DFT results

Q: What does r2SCAN+rVV10 give for rhombohedral NaLiBi2Te2Se2 (R-3m, no. 166)?
A: The shear elastic modulus is 21 GPa and the modulus of elasticity in tension is 53 GPa.

Task: estimate the r²SCAN result for Ni5Pd4 (I4/mmm).
Answer: max. atomic moment 0.98 μ_B, J_s 0.56 T, modulus of the electron spin polarization P(E_F) 78 % and energetic preference for ferromagnetism over the lowest-lying alternative ordering 63 meV per magnetic atom

Q: What does GGA-PBEsol give for tetragonal ErSnTe (P4/nmm, no. 129)?
A: The volume is 26.3 Å^3/atom.

Q: What does r2SCAN+U give for Sr2NiO4 (I4/mmm)?
A: The net magnetization is 0.00 μB per atom.

Q: What does r²SCAN give for Mg4Rh7P6 (Im-3m)?
A: The ρ is 6.89 g/cc, the formation energy ΔE_cp relative to the most competing phases is -10 meV atom⁻¹, the atomization energy per atom is 4.68 eV/atom and the Fermi-level density of states is 0.26 per eV per atom.

Q: What does r²SCAN give for monoclinic Co3MnNbTe4 (Cm, no. 8)?
A: The volume is 21.9 Å^3/atom.

Q: What does r2SCAN+rVV10 give for the orthorhombic sulfuryl fluoride (012) surface (Fmm2, no. 42)?
A: The surface energy is 0.18 J m⁻².

Q: What does r²SCAN give for tetragonal TiSn3 (P42/mnm, no. 136)?
A: The net magnetization is 0.00 μB per atom.

Task: estimate the the study of doping limits (r2SCAN+rVV10, against HSE06's band edges) result for trigonal BaZn3S4 (P3121, no. 152).
Answer: p-type doping limit above the VBM 0.16 eV and n-type doping limit below the conduction band minimum 0.37 eV

Q: What does r²SCAN give for rhombohedral Fe2Co3NiCuTe (R-3m, no. 166) (remark: the magnetic order is undecided)?
A: The max. atomic moment is 3.08 μ_B, the J_s is 1.20 T, the modulus of the electron spin polarization P(E_F) is 48 % and the energetic preference for ferromagnetism over the lowest-lying alternative ordering is 0.0 meV per magnetic atom.

Task: estimate the r²SCAN result for the monoclinic Y8Al3AsO19 (011) surface (P21, no. 4).
Answer: surface energy 1.23 J m⁻²

Q: What does r²SCAN give for triclinic CaHf6WO16 (P1, no. 1) (no spin)?
A: The volume is 11.9 Å^3/atom.

Q: What does r2SCAN+rVV10 give for triclinic Cs12Ag5CuGeTa5Te5S19 (P1, no. 1)?
A: The net magnetization is 0.00 μB per atom.

Task: estimate the RPBE result for Ca6Zn2As2Se5 (R-3m) (compare: mixture).
Answer: RPBE equilibrium volume 25.74 Å^3/atom and RPBE formation energy -1.507 eV/atom

Q: What does r²SCAN give for Ruddlesden–Popper Sr3Sn2O7 (Cmc21, no. 36)?
A: The incompressibility is 137 GPa.

Q: What does r²SCAN give for a neutral O vacancy defect (Vac_O) in wolframite-type gallium tantalate (O-rich)?
A: The ΔE_f is 5.71 eV.

Q: What does r2SCAN+rVV10 give for trigonal Hg5Cd41Te (P3, no. 143)?
A: The net magnetization is 0.00 μB per atom.

Q: What does HSE give for Fe3Ge2O8 (Cmce)?
A: The enthalpy of formation is -1.68 eV/atom.

Task: estimate the r²SCAN result for monoclinic Pd2SiSb (P21/m, no. 11).
Answer: enthalpy of formation -0.40 eV/atom

Task: estimate the r²SCAN result for orthorhombic W5ReSi12 (Cmmm, no. 65).
Answer: net magnetization 0.00 μB per atom

Q: What does r2SCAN+rVV10, against HSE06's band edges give for interstitial H in Cd5Te4Se (P3m1)?
A: The defect formation energy of interstitial hydrogen in the +1 charge state for E_F at the top of the valence band is 0.91 eV.

Task: estimate the r²SCAN result for Hf15ReC16 (Im-3m).
Answer: shear elastic modulus 191 GPa and modulus of elasticity in tension 457 GPa

Task: estimate the r²SCAN result for HgTiTeO6 (R3).
Answer: ρ 7.12 g/cc, formation energy ΔE_cp relative to the most competing phases 82 meV atom⁻¹ and atomization energy per atom 4.30 eV/atom

Q: What does r²SCAN give for Pb3Sc4O12 (R3)?
A: The enthalpy of formation is -2.43 eV/atom.